formula, space group, case, functional, result
SrCo2Al9, "P6/mmm, No. 191", -, r2SCAN+rVV10, volume 17.3 A^3/atom
NbPd3, "P63/mmc, No. 194", -, r2SCAN+SOC, calculated electronic band gap 0.00 eV
Sc2SbAsSe6, "Pm, No. 6", -, DFT-PBEsol, density 5.053 g/cm3; mean NN distance 2.645 Å; a-axis length 6.655 Å; unit cell dimension b 3.839 Å; length of lattice vector c 10.01 Å; conventional-cell β 102.3 deg
K2Li4BiAs, "Pmm2, No. 25", -, rVV10, bulk modulus K 18 GPa
RaAuTeF, "P4/nmm, No. 129", -, DFT-HSE06, calculated lowest direct bandgap 1.268 eV; harmonic mean of the directional hole effective masses 0.390 mₑ
WNi2Al, P4/mmm, -, DFT-PBEsol, elastic Debye temperature θD 423.1 K
ordered Ga0.4Al0.6P0.8As0.2, "Imm2, No. 44", (010) plane strained biaxially by +1.2%, HISS, calculated lowest direct bandgap 2.519 eV
NiC2N2SeS, "Cm, No. 8", "+3% uniaxial deformation along [010], cell otherwise fixed", PBEsol+DMFT, largest long-lived d-shell local moment in the paramagnetic state 1.762 μB; maximum equal-time d-shell moment 1.844 μB